gas-phase dissociative electron attachment e⁻ + OEt → C2H5 + O⁻, parent molecule: ethoxyl radical
functional: CCSD(T)//ωB97X-D3(BJ)
remark: not checked against measurements; a structure keeps a stray imaginary mode
Eth (thermochemical, 0 K): 2.49 eV

gas-phase electron-impact dissociative ionization e + TiCl(NH2) → TiCl⁺ + NH2 + 2e
functional: PBE0-D3(BJ)//ωB97X-D3(BJ)
remark: not checked against measurements
Eth (thermochemical, 0 K): 10.98 eV

the gas-phase ion-pair formation e⁻ + Ta(SiMe3)Cl4 → TaCl4⁻ + SiMe3⁺ + e⁻
functional: PBE0-D3(BJ)//ωB97X-D3(BJ)
remark: not checked against measurements; a ground state's spin is unsure
Eth (thermochemical, 0 K): 6.51 eV

the gas-phase dissociative electron attachment e⁻ + Mo(CO)5(PH3) → Mo(CO)5⁻ + PH3
functional: PBE0-D3(BJ)//ωB97X-D3(BJ)
remark: not checked against measurements
Eth (thermochemical, 0 K): -0.52 eV

B(AsH3) + Cl⁺ + 2e⁻ channel in the electron ionization of gas-phase BCl(AsH3)
functional: B2GP-PLYP-D3(BJ)//ωB97X-D3(BJ)
remark: not checked against measurements; the neutral has a lower form
Eth (thermochemical, 0 K): 17.85 eV

gas-phase dissociative ionization e⁻ + SiEt(OMe)2 → SiEt(OMe)⁺ + OCH3 + 2 e⁻
functional: r²SCAN-D4//ωB97X-D3(BJ)
remark: not checked against measurements
Eth (thermochemical, 0 K): 10.90 eV

SH⁻ formation via the gas-phase ion-pair process Ta(SH) + e → SH⁻ + Ta⁺ + e
functional: r²SCAN-D4//ωB97X-D3(BJ)
remark: not checked against measurements; a ground state's spin is unsure; an atom's spin-orbit lowering may be too small
Eth (thermochemical, 0 K): 8.66 eV

gas-phase dissociative electron attachment e⁻ + BMe(OH)2 → B(OH)2⁻ + CH3
functional: ωB97M-V//ωB97X-D3(BJ)
remark: not checked against measurements
Eth (thermochemical, 0 K): 4.00 eV

fragmentation of an isolated AlF3(CO) molecule into AlF3⁻ and CO upon electron attachment
functional: B2GP-PLYP-D3(BJ)//ωB97X-D3(BJ)
remark: not checked against measurements
Eth (thermochemical, 0 K): -0.31 eV

gas-phase dissociative electron attachment e⁻ + ZnEt(tBu) → ZnEt + tBu⁻
functional: ωB97M-V//ωB97X-D3(BJ)
remark: not checked against measurements
Eth (thermochemical, 0 K): 2.62 eV

the gas-phase dissociative ionization e⁻ + Hf(MeCp)(NMe2)3 → Hf(MeCp)(NMe2)2 + NMe2⁺ + 2 e⁻
functional: B2GP-PLYP-D3(BJ)//ωB97X-D3(BJ)
remark: not checked against measurements; a ground state's spin is unsure; the ion is taken intact, though it has a lower isomer
Eth (thermochemical, 0 K): 12.81 eV

gas-phase dissociative ionization e⁻ + GaMe → Ga⁺ + CH3 + 2 e⁻
functional: CCSD(T)//ωB97X-D3(BJ)
remark: not checked against measurements
Eth (thermochemical, 0 K): 8.64 eV

I⁻ formation from gaseous GaI3 by electron-induced ion-pair dissociation, leaving GaI2⁺
functional: PBE0-D3(BJ)//ωB97X-D3(BJ)
remark: not checked against measurements
Eth (thermochemical, 0 K): 7.23 eV

process AsH(SiH3)(g) + e⁻ → As(SiH3)⁺(g, rearranged) + H(g) + 2e⁻
functional: CCSD(T)//ωB97X-D3(BJ)
remark: not checked against measurements
Eth (thermochemical, 0 K): 11.26 eV

Se(NH2) + H⁺ + 2e⁻ channel in the electron ionization of gas-phase SeH(NH2)
functional: r²SCAN-D4//ωB97X-D3(BJ)
remark: not checked against measurements
Eth (thermochemical, 0 K): 16.33 eV

dissociative electron attachment to gas-phase Se(NCO)2 forming NCO⁻ and Se(NCO)
functional: PBE0-D3(BJ)//ωB97X-D3(BJ)
remark: not checked against measurements
Eth (thermochemical, 0 K): -0.93 eV

dissociation of an isolated CFBr2I molecule into CBr2I and F⁻ upon capture of a free electron
functional: B2GP-PLYP-D3(BJ)//ωB97X-D3(BJ)
remark: not checked against measurements
Eth (thermochemical, 0 K): 0.91 eV

the gas-phase dissociative ionization e⁻ + GaMe2(dmp) → GaMe2⁺ + dmp + 2 e⁻, dmp: 3-dimethylaminopropyl
functional: B2GP-PLYP-D3(BJ)//ωB97X-D3(BJ)
remark: not checked against measurements
Eth (thermochemical, 0 K): 9.76 eV

Cl-loss channel forming B(SiH3)Cl⁻ in DEA to gaseous B(SiH3)Cl2
functional: ωB97M-V//ωB97X-D3(BJ)
remark: not checked against measurements; a ground state's spin is unsure
Eth (thermochemical, 0 K): 4.28 eV

gas-phase dissociative ionization e⁻ + SiEt(OMe)3 → SiEt(OMe)2⁺ + OCH3 + 2 e⁻
functional: PBE0-D3(BJ)//ωB97X-D3(BJ)
remark: not checked against measurements
Eth (thermochemical, 0 K): 10.85 eV

gas-phase ion-pair formation e⁻ + Ru(Me-amd)2(CO) → Ru(Me-amd)2⁻ + CO⁺ + e⁻, Me-amd: N,N'-dimethylacetamidinato
functional: ωB97M-V//ωB97X-D3(BJ)
remark: not checked against measurements; the double hybrid and the other functionals disagree
Eth (thermochemical, 0 K): 15.49 eV

the gas-phase ion-pair formation e⁻ + AlH(NH2)2 → Al(NH2)2⁺ + H⁻ + e⁻
functional: ωB97M-V//ωB97X-D3(BJ)
remark: not checked against measurements
Eth (thermochemical, 0 K): 9.53 eV

O-loss channel forming PtF⁻ in DEA to gaseous PtOF
functional: B2GP-PLYP-D3(BJ)//ωB97X-D3(BJ)
remark: not checked against measurements; a ground state's spin is unsure
Eth (thermochemical, 0 K): 1.95 eV

the gas-phase ion-pair formation e⁻ + MoS → Mo⁺ + S⁻ + e⁻
functional: r²SCAN-D4//ωB97X-D3(BJ)
remark: not checked against measurements
Eth (thermochemical, 0 K): 9.17 eV

dissociation of an isolated CrO(OH) molecule into Cr(OH) and O⁻ upon capture of a free electron
functional: B2GP-PLYP-D3(BJ)//ωB97X-D3(BJ)
remark: not checked against measurements
Eth (thermochemical, 0 K): 4.04 eV

the gas-phase dissociative ionization e⁻ + Rh(thd)(CO)2 → Rh(thd)(CO) + CO⁺ + 2 e⁻, thd: 2,2,6,6-tetramethyl-3,5-heptanedionato
functional: B2GP-PLYP-D3(BJ)//ωB97X-D3(BJ)
remark: not checked against measurements
Eth (thermochemical, 0 K): 16.47 eV

the gas-phase dissociative electron attachment e⁻ + BF(OH) → BF + OH⁻
functional: PBE0-D3(BJ)//ωB97X-D3(BJ)
remark: not checked against measurements
Eth (thermochemical, 0 K): 2.66 eV

H⁻ formation from gaseous GeH2(OH)2 by electron-induced ion-pair dissociation, leaving GeH(OH)2⁺
functional: B2GP-PLYP-D3(BJ)//ωB97X-D3(BJ)
remark: not checked against measurements
Eth (thermochemical, 0 K): 10.35 eV

gas-phase dissociative ionization e⁻ + ZnEt(OMe) → Zn(OMe)⁺ + C2H5 + 2 e⁻
functional: PBE0-D3(BJ)//ωB97X-D3(BJ)
remark: not checked against measurements
Eth (thermochemical, 0 K): 11.24 eV

gas-phase dissociative electron attachment e⁻ + GeMe(OH) → GeMe + OH⁻
functional: r²SCAN-D4//ωB97X-D3(BJ)
remark: not checked against measurements
Eth (thermochemical, 0 K): 2.71 eV

the gas-phase ion-pair formation e⁻ + GeF2Br2 → GeF2Br⁺ + Br⁻ + e⁻
functional: CCSD(T)//ωB97X-D3(BJ)
remark: not checked against measurements
Eth (thermochemical, 0 K): 9.17 eV

the gas-phase dissociative electron attachment e⁻ + PH2(tBu) → PH(tBu)⁻ + H
functional: B2GP-PLYP-D3(BJ)//ωB97X-D3(BJ)
remark: not checked against measurements
Eth (thermochemical, 0 K): 2.37 eV